Computed values

- (10-10) face of beta-Si$_{3}$N$_{4}$ carrying 4.5 NH$_{2}$ and 4.5 NH groups per square nanometer, etch step (*N)Si(OH)3 + H2O(g) + H2O(g) → *NH + H2O(g) + Si(OH)4(g) (H2O breaking the last Si-N back bond, with a second H2O as the proton's relay; once the site has reacted with 2 H2O; the site also has a dative bond to *NH2), 1.32 nm² slab model: r2SCAN+rVV10 post-reaction outward dipole of the simulation cell minus that of the pre-reaction surface (any gas-phase product excluded) 0.24 e Å
- fluorinated wurtzite ZnO(10-10), with 11.9 F per nm², etch step *ZnF + *O + HF(g) + HF(g) → *ZnF-F + *O-H + HF(g), where F is shared with Zn and Zn (HF splitting its H-F bond over ZnF and O, with a second HF as the proton's relay), at a site with one Zn that starts bonded to O at 1.88, O at 1.93, O at 1.99 and F at 2.05 Å, 1.34 nm² cell: r2SCAN+rVV10 (remark: the surface is metastable, as it has a lower form) post-reaction outward dipole of the simulation cell minus that of the pre-reaction surface (any gas-phase product excluded) 0.16 e Å
- bare β-Ga2O3(010), etch step CF3I(g) → CF3 (on 1 O) + I (on 2 Ga), with the surface's Ga-O formed, and Ga-O and Ga-O parted (CF3I breaking its C-I bond), 1.37 nm² cell: r2SCAN+rVV10 (remark: the surface is metastable, as it has a lower form) change in the slab's outward dipole per simulation cell from the unreacted surface to the products before desorption -0.39 e Å
- H-covered AlN(0001), reaction H* + H* → H2(g) (recombinative desorption) at two neighbouring top atoms (Al-H and Al-H), H on three top atoms in four, 1.00 nm² cell: r2SCAN+rVV10 post-step minus pre-step surface dipole moment per cell (outward positive, any released gas excluded) 0.17 e Å
- (101)-oriented alpha-cristobalite SiO$_{2}$ with a silanol number of 4.9 OH/nm2 (all single silanols), reaction O-H* + Mg(EtCp)2 → O-Mg(EtCp)* + EtCpH (first ligand exchange), lateral cell size 1.63 nm²: r2SCAN+rVV10 post-step minus pre-step surface dipole moment per cell (outward positive, any released gas excluded) 0.55 e Å
- Si(110), with one H on each top Si atom, etch step (*Si)(*SiH)2Si(OH) + HF(g) → (*SiH)2SiF(OH) + *SiH (HF breaking the Si-Si back bond), 1.25 nm² cell: r2SCAN+rVV10 change in outward dipole moment per cell from the initial surface to the transition state 0.11 e Å, Hirshfeld charge at the saddle point on the F atom taking part in the reaction -0.09 e, Hirshfeld charge at the saddle point on the H atom taking part in the reaction 0.09 e, change in the slab's outward dipole per simulation cell from the unreacted surface to the products before desorption 0.07 e Å
- Ge(110):H (1 H per top Ge), etch step (*Ge)(*GeH)GeI2 + HI(g) → (*Ge)GeI3 + *GeH2 (HI breaking the Ge-Ge chain bond; once the site has reacted with 1 HI), 1.36 nm² slab model: r2SCAN+rVV10 (remark: other bonds change too; the saddle covers only a later part of the step) change in outward dipole moment per cell from the initial surface to the transition state -0.57 e Å, Hirshfeld charge at the saddle point on the I atom taking part in the reaction -0.14 e, Hirshfeld charge at the saddle point on the H atom taking part in the reaction -0.04 e
- bare GaSb(110), etch step *SbH + HCl(g) → Cl (on 1 Ga) + *SbH-H (HCl splitting its H-Cl bond; once the site has reacted with 1 HCl), 1.58 nm² cell: r2SCAN+rVV10 change in outward dipole moment per cell from the initial surface to the transition state -0.11 e Å, change in the slab's outward dipole per simulation cell from the unreacted surface to the products before desorption -0.16 e Å
- clean AlAs(110) surface, reaction SbH3(g) → SbH2* + H* (dissociative adsorption; SbH2 goes to the Al atom and H to the As atom) at two bonded surface atoms (bare Al and bare As), lateral cell size 1.36 nm²: r2SCAN+rVV10 change in outward dipole moment per cell from the initial surface to the transition state 0.01 e Å, change in the supercell's outward dipole moment upon forming the adsorbed products from the surface before the step -0.08 e Å